Calculated properties

We ran r2SCAN + Boltzmann transport with a constant relaxation time on Ba3Pb5 (Cmcm, orthorhombic) (relaxed using the r2SCAN functional, b the shortest axis and c the longest) (remark: this method missed its lab check on Hall coefficients for a constant mean free path) and found that its ordinary R_H at 295 K (H ∥ a, low-field limit, negative if electron-like) is 7.30 ×10⁻¹⁰ m³/C, its ordinary Hall effect (OHE) coefficient in a weak b-axis magnetic field at 295 K (negative for electrons) is 11.8 ×10⁻¹⁰ m³/C, its ordinary Hall resistivity per unit field ρ_H/B at 295 K for weak B along c (negative for electron-like conduction) is -2.28 ×10⁻¹⁰ m³/C and its orientation-averaged normal Hall coefficient at 295 K (low field, negative for n-type conduction) is 5.61 ×10⁻¹⁰ m³/C.

When CsRu2As2 (I4/mmm, tetragonal) (after r2SCAN structural relaxation) is calculated with r2SCAN + Boltzmann transport with a constant relaxation time (remark: this method missed its lab check on Hall coefficients for a constant mean free path; so anisotropic that a polycrystal's value can lie far from the mean), the ordinary R_H at 295 K (H ∥ a, low-field limit, negative if electron-like) is 1.17 ×10⁻¹⁰ m³/C, the ordinary Hall resistivity per unit field ρ_H/B at 295 K for weak B along c (negative for electron-like conduction) is 3.06 ×10⁻¹⁰ m³/C and the orientation-averaged normal Hall coefficient at 295 K (low field, negative for n-type conduction) is 1.80 ×10⁻¹⁰ m³/C.

We ran LAK + Boltzmann transport with a constant mean free path on ζ′-Au5Sn (after r2SCAN structural relaxation) (remark: the same calculation in r2SCAN missed its lab check; the mean Hall coefficient's sign depends on the scattering that is assumed) and found that its ordinary R_H at 295 K (H ∥ a, low-field limit, negative if electron-like) is -0.086 ×10⁻¹⁰ m³/C, its ordinary Hall resistivity per unit field ρ_H/B at 295 K for weak B along c (negative for electron-like conduction) is -0.042 ×10⁻¹⁰ m³/C and its orientation-averaged normal Hall coefficient at 295 K (low field, negative for n-type conduction) is -0.071 ×10⁻¹⁰ m³/C.

We ran r2SCAN + Boltzmann transport with a constant mean free path on Pt3Tl2 (P6_3/mmc, hexagonal) (after r2SCAN structural relaxation) (remark: this method missed its lab check; the mean Hall coefficient's sign depends on the scattering that is assumed; the bands' parts of the mean Hall coefficient nearly cancel, so unequal scattering could change even its sign) and found that its ordinary R_H at 295 K (H ∥ a, low-field limit, negative if electron-like) is -26.2 ×10⁻¹⁰ m³/C, its ordinary Hall resistivity per unit field ρ_H/B at 295 K for weak B along c (negative for electron-like conduction) is 48.7 ×10⁻¹⁰ m³/C and its orientation-averaged normal Hall coefficient at 295 K (low field, negative for n-type conduction) is -1.20 ×10⁻¹⁰ m³/C.

We ran HSE06 + Boltzmann transport with a constant mean free path on β′-MgAg (after r2SCAN structural relaxation) (remark: the same calculation in r2SCAN missed its lab check) and found that its low-field Hall coefficient R_0 at T = 295 K is 0.550 ×10⁻¹⁰ m³/C.

When HfIrGe (Pnma) (r2SCAN structure, axes b < a < c) is calculated with r2SCAN + SOC + Boltzmann transport with a constant relaxation time (remark: the same calculation in r2SCAN missed its lab check on Hall coefficients for a constant mean free path; the mean Hall coefficient's sign depends on the scattering that is assumed), the ordinary R_H at 295 K (H ∥ a, low-field limit, negative if electron-like) is 0.804 ×10⁻¹⁰ m³/C, the ordinary Hall effect (OHE) coefficient in a weak b-axis magnetic field at 295 K (negative for electrons) is 0.259 ×10⁻¹⁰ m³/C, the ordinary Hall resistivity per unit field ρ_H/B at 295 K for weak B along c (negative for electron-like conduction) is 0.102 ×10⁻¹⁰ m³/C and the orientation-averaged normal Hall coefficient at 295 K (low field, negative for n-type conduction) is 0.388 ×10⁻¹⁰ m³/C.

We ran r2SCAN + Boltzmann transport with a constant relaxation time on NaSnS2 (R-3m, rhombohedral) (after r2SCAN structural relaxation) (remark: this method missed its lab check on Hall coefficients for a constant mean free path; the lattice has imaginary phonons at 295 K in one or more functionals; a component's sign depends on the scattering that is assumed; so anisotropic that a polycrystal's value can lie far from the mean) and found that its ordinary R_H at 295 K (H ∥ a, low-field limit, negative if electron-like) is -3.30 ×10⁻¹⁰ m³/C, its ordinary Hall resistivity per unit field ρ_H/B at 295 K for weak B along c (negative for electron-like conduction) is -6.47 ×10⁻¹⁰ m³/C and its orientation-averaged normal Hall coefficient at 295 K (low field, negative for n-type conduction) is -4.35 ×10⁻¹⁰ m³/C.

When LaPt2B (P6222) (r2SCAN structure) is calculated with HSE06 + Boltzmann transport with a constant mean free path (remark: the same calculation in r2SCAN missed its lab check; a component's sign depends on the scattering that is assumed), the ordinary R_H at 295 K (H ∥ a, low-field limit, negative if electron-like) is 0.143 ×10⁻¹⁰ m³/C, the ordinary Hall resistivity per unit field ρ_H/B at 295 K for weak B along c (negative for electron-like conduction) is -21.4 ×10⁻¹⁰ m³/C and the orientation-averaged normal Hall coefficient at 295 K (low field, negative for n-type conduction) is -7.04 ×10⁻¹⁰ m³/C.

We ran RPBE + Boltzmann transport with electron-phonon scattering on Li2IrIn (F-43m, cubic) (remark: the same calculation in r2SCAN missed its lab check on Hall coefficients for a constant mean free path) and found that its low-field Hall coefficient R_0 at T = 295 K is 1.26 ×10⁻¹⁰ m³/C and its phonon-limited Hall mobility μ_H at 295 K is 15 cm2/V·s.

When YHg3 (P6_3/mmc, hexagonal) (after r2SCAN structural relaxation) is calculated with r2SCAN + Boltzmann transport with a constant mean free path (remark: this method missed its lab check; the mean Hall coefficient's sign depends on the scattering that is assumed; the bands' parts of the mean Hall coefficient nearly cancel, so unequal scattering could change even its sign), the ordinary R_H at 295 K (H ∥ a, low-field limit, negative if electron-like) is -1.31 ×10⁻¹⁰ m³/C, the ordinary Hall resistivity per unit field ρ_H/B at 295 K for weak B along c (negative for electron-like conduction) is 3.33 ×10⁻¹⁰ m³/C and the orientation-averaged normal Hall coefficient at 295 K (low field, negative for n-type conduction) is 0.237 ×10⁻¹⁰ m³/C.

When Fe3Al2Si4 (Cmcm, orthorhombic) (r2SCAN-optimized geometry with lattice parameters a < c < b) is calculated with HSE06 + Boltzmann transport with a constant mean free path (remark: the same calculation in r2SCAN missed its lab check; so anisotropic that a polycrystal's value can lie far from the mean; numerically unsure, as it hardly conducts in one direction), the ordinary R_H at 295 K (H ∥ a, low-field limit, negative if electron-like) is 69.8 ×10⁻¹⁰ m³/C, the ordinary Hall effect (OHE) coefficient in a weak b-axis magnetic field at 295 K (negative for electrons) is 5.03 ×10⁻¹⁰ m³/C, the ordinary Hall resistivity per unit field ρ_H/B at 295 K for weak B along c (negative for electron-like conduction) is 6.32 ×10⁻¹⁰ m³/C and the orientation-averaged normal Hall coefficient at 295 K (low field, negative for n-type conduction) is 27.0 ×10⁻¹⁰ m³/C.

When LiRhAl2 (Fm-3m, cubic) (after r2SCAN structural relaxation) is calculated with HSE06 + Boltzmann transport with a constant mean free path (remark: the same calculation in r2SCAN missed its lab check), the low-field Hall coefficient R_0 at T = 295 K is 0.607 ×10⁻¹⁰ m³/C.